Q: What does MACE-MPA-0 (machine-learned potential) give for the (10-11) surface plane of IrRh2In4 [R-3m] (slab thickness = 11.5 Å)?
A: The surface energy σ is 1.08 J m-2.

Task: estimate the DFT-LDA result for Ge(As) in Sc3AsS2 [C2/m] (1 of 5 replaced).
Answer: mean density of states in a window of roughly ±0.4 eV centred on E_F 0.445 states/eV per atom